When the reaction O-AlMe2* + N2O → O-AlMe(OMe)* + N2 (oxidant's insertion; following O-H* + AlMe3 → O-AlMe2* + CH4; the grafted Al is bonded to one O and one OH of the surface) on α-cristobalite SiO2(101) with 4.9 single silanols per nm² (1.63 nm² cell) is calculated with transition-state theory on RPBE//r²SCAN+rVV10 (remark: not checked against measurements), the log10 of the reaction rate per free site in s⁻¹ from the gas at 1 Torr and 100 °C is -21.6, the log10 of the reaction rate per free site in s⁻¹ from the gas at 1 Torr and 200 °C is -16.3, the log10 of the reaction rate per free site in s⁻¹ from the gas at 1 Torr and 300 °C is -12.8 and the log10 of the reaction rate per free site in s⁻¹ from the gas at 1 Torr and 400 °C is -10.4.
We ran transition-state theory on rev-vdW-DF2//r²SCAN+rVV10 on the reaction AsH3(g) → AsH2* + H* (dissociative adsorption) at the two atoms of one dimer (bare Si and bare Si) on clean Ge(001)-2×1 whose outermost atomic layer is Si (2.56 nm² cell) (remark: r2SCAN+rVV10 missed its lab check on barriers) and found that its log10 of the reaction rate per free site in s⁻¹ from the gas at 1 Torr and 300 °C is 4.3, its log10 of the reaction rate per free site in s⁻¹ from the gas at 1 Torr and 400 °C is 4.0, its log10 of the reaction rate per free site in s⁻¹ from the gas at 1 Torr and 500 °C is 3.8, its log10 of the surface reaction rate constant in s⁻¹, starting from the adsorbed state, at 300 °C is 8.8, its log10 of the surface reaction rate constant in s⁻¹, starting from the adsorbed state, at 400 °C is 9.4 and its log10 of the surface reaction rate constant in s⁻¹, starting from the adsorbed state, at 500 °C is 9.8.
We ran transition-state theory on HSE06-D3(BJ)//r²SCAN+rVV10 with a CCSD(T) cluster correction on the etch step (*Si)3SiF + H2O(g) → (*Si)3Si(OH) + HF(g) (H2O replacing F) on fluorine-terminated silicon (111) with one Si-F bond per top-layer atom (1.15 nm² cell) (remark: r2SCAN+rVV10 missed its lab check on barriers) and found that its log10 of the reaction rate per free site in s⁻¹ from the gas phase at 1 Torr and 25 °C is -13.4, its log10 of the reaction rate per free site in s⁻¹ from the gas phase at 1 Torr and 250 °C is -6.8, its log10 of the reaction rate per free site in s⁻¹ from the gas phase at 1 Torr and 600 °C is -3.1 and its log10 k (k in s⁻¹, reaction from the adsorbed state, 25 °C) is -6.0.